HgZrS3 in R-3c, (11-20) surface, 6.6 Å film; WC (remark: doubtful: it includes the strain energy of another functional's geometry); γ_surf 0.51 J/m²
w-boron nitride(10-10) surface, 11.0 Å thick layer; revPBE (remark: doubtful: it includes the strain energy of another functional's geometry); γ_surf 1.78 J/m²
Hf₂CH(10-10) surface in R-3m, 4.7 Å thick layer; LDA (remark: doubtful: it includes the strain energy of another functional's geometry); γ_surf 2.74 J/m²
Zn₂As₃I(001) surface in C2/c, 15.4 Å thick layer; PET-MAD-S 1.6 (machine-learned potential); γ_surf 0.80 J/m²
ordered Ta₀.₅Nb₀.₅C(11-20) surface in R-3m, 6.3 Å thick layer; r²SCAN; γ_surf 3.32 J/m²
tungsten diphosphide(010) surface in Cmc2₁, 22.3 Å thick layer; GGA-PBE (remark: doubtful: it includes the strain energy of another functional's geometry); γ_surf 1.42 J/m²
Ti₃HfCN₃(11-20) surface in R3m, 6.2 Å thick layer; r²SCAN (remark: doubtful: it includes the strain energy of another functional's geometry); γ_surf 3.09 J/m²
PtCuAl4 in I422, (100) surface, 12.2 Å film; WC; γ_surf 1.65 J/m²
4H-elemental silver(0001) surface in P6₃/mmc, 11.7 Å thick layer; revPBE (remark: doubtful: it includes the strain energy of another functional's geometry); γ_surf 0.62 J/m² [expt.: Ag (Fm-3m): mean surface energy 1.14 J/m²]
Ni₃Sn₄ intermetallic in C2/m, (001) surface, 15.0 Å thick layer; PET-OMat-S (machine-learned potential); γ_surf 0.84 J/m²
MnP-type palladium monogermanide(001) surface in Pnma, 9.5 Å thick layer; PET-MAD-S 1.6 (machine-learned potential); γ_surf 1.20 J/m²
nickeline (NiAs) in P63/mmc, (11-20) surface, 5.4 Å film; GGA-PBEsol; γ_surf 1.27 J/m²
ordered Hf₀.₅Ti₀.₅Si(010) surface in P2₁/m, 3.7 Å thick layer; GGA-PBEsol (remark: doubtful: it includes the strain energy of another functional's geometry); γ_surf 2.15 J/m²
bcc niobium metal(110) surface, 14.0 Å thick layer; LDA (remark: doubtful: it includes the strain energy of another functional's geometry); γ_surf 2.39 J/m² [expt.: Nb (Im-3m): mean surface energy 2.21 J/m² (at melting point, in vacuum, zero creep)]
epsilon-Au₃In(100) surface, 7.1 Å thick layer; GGA-PBEsol; γ_surf 0.86 J/m²
ordered Al₀.₇₅Ga₀.₂₅P(010) surface in Cm, 3.9 Å thick layer; PBE+D3(BJ) (remark: doubtful: it includes the strain energy of another functional's geometry); γ_surf 0.94 J/m²